Computed values

Q: What does r²SCAN give for BaCa$_3$Ge$_{10}$H$_6$La$_6$Mg$_6$Sc$_4$ in P4mm (remark: the magnetic order is undecided)?
A: The net magnetic moment μ is 0.09 μ_B/atom.

Q: What does r²SCAN give for CSi$_3$Zr$_5$(21$\bar{3}$1) surface in P6$_3$/mcm?
A: The surface energy is 2.16 J m-2.

Task: estimate the r²SCAN result for Tm2Pt in Pnma.
Answer: formation energy -1.11 eV atom⁻¹

Q: What does PBEsol give for PtSnSr(11$\bar{2}$0) surface in P$\bar{6}$2m?
A: The surface energy is 0.86 J m-2.

Task: estimate the r²SCAN result for Cs$_2$Mg$_2$O$_{12}$RhSb$_3$ in P$\bar{1}$.
Answer: shear modulus 34 GPa and Young's modulus (Y) 89 GPa

Q: What does HSE06 give for Ba$_4$PoS$_3$ in C2/m?
A: The calculated E$_g$^dir is 2.37 eV and the calculated electronic band gap E$_g$ with SOC included is 1.75 eV.

Task: estimate the r²SCAN result for Cu$_6$O$_8$Ta(100) surface in I422.
Answer: workfunction 5.14 eV

Q: What does r²SCAN give for AlReRuSi$_2$ in Cmcm?
A: The formation energy is -0.62 eV atom⁻¹.

Q: What does r2SCAN+rVV10 give for the neutral point defect V$_{\mathrm{In}}$ in spinel cadmium indium selenide in Fd$\bar{3}$m (under indium-rich conditions)?
A: The E$_{form}$ is 4.03 eV.

Task: estimate the r²SCAN result for Bi$_4$Se$_{12}$Si$_3$ in I$\bar{4}$3d.
Answer: mean atomic volume 29.5 Å³/atom

Q: What does r²SCAN give for CuGa$_2$Li$_4$S$_8$Sb(103) surface in P$\bar{4}$2m (remark: may be polar)?
A: The surface energy is 0.55 J m-2.

Task: estimate the SCAN result for ThMnSi in Pnma.
Answer: formation energy -0.52 eV atom⁻¹

Task: estimate the r²SCAN result for MoNiP in P-62m.
Answer: net magnetic moment μ 0.00 μ_B/atom

Q: What does r²SCAN give for double perovskite La$_2$NaO$_6$Ta?
A: The calculated band gap is 4.54 eV.

Q: What does r²SCAN give for the (0001) surface of CuBe3 in P63/mmc?
A: The workfunction is 5.22 eV.

Q: What does LDA give for NiSi$_2$ (nickel disilicide) in Fm$\bar{3}$m?
A: The crystal density is 4.99 g cm⁻³, the energy relative to the most stable decomposition products is -42 meV atom⁻¹ and the density of states at the Fermi level is 0.28 per eV per atom.
When NiSi2 (Fm-3m) is measured, the density is 4.84 g/cm³ (C1 (CaF2 type)).

Task: estimate the r²SCAN result for KN$_{16}$Si$_8$TiW$_3$ in P$\bar{6}$m2.
Answer: K$_0$ 100 GPa

Task: estimate the HSE06, as a correction to r2SCAN+rVV10 result for the (10-10) surface of (NH4)2W3(S2)6S in P31m (against: water).
Answer: IP (HSE06) 5.40 eV and EA (HSE06) 2.74 eV

Task: estimate the HSE06 result for Ca$_2$N$_4$SbSc in P2/c.
Answer: calculated E$_g$^dir 2.66 eV and calculated electronic band gap E$_g$ with SOC included 2.66 eV

Task: estimate the r2SCAN, with faces that a learned potential relaxed and DFT didn't result for Fe$_2$ISc$_2$ in P6$_3$/mmc (face: (0 0 1)).
Answer: E$_{form}$ of a 5 nm particle from MLFF-relaxed slabs not re-relaxed in DFT -0.166 eV atom⁻¹

Task: estimate the r2SCAN+U+rVV10 result for CuGa2Si4O12 in C2.
Answer: interlayer slip barrier per unit area 3.74 meV/Å^2 and energy barrier for interlayer sliding at the more resistant gap if two exist 3.74 meV/Å^2

Task: estimate the the study of adsorption in HSE06 (starting from r2SCAN's structures) result for AgIn$_2$N$_4$P(110) surface in Pmn2$_1$.
Answer: HSE06 adsorption energy of S -0.26 eV

Q: What does r²SCAN give for Ir$_2$Pt$_2$RhRu(001) surface in P2/m (remark: on (001), next to Pt)?
A: The H$_2$O dissociation barrier starting from the gas-phase molecule at the r2SCAN level is 0.94 eV, the activation barrier E$_a$ for H$_2$O(ads) dissociation calculated with the r2SCAN functional is 1.21 eV, the r2SCAN TS energy for H$_2$O dissociation relative to the gas-phase molecule and clean surface is 0.94 eV and the r²SCAN co-adsorption energy of adjacent H$_2$O fragments is 0.76 eV.

Task: estimate the r²SCAN result for a (101) slab of CuNb$_2$O$_6$ (copper niobate) in C2/c.
Answer: ionisation energy 7.97 eV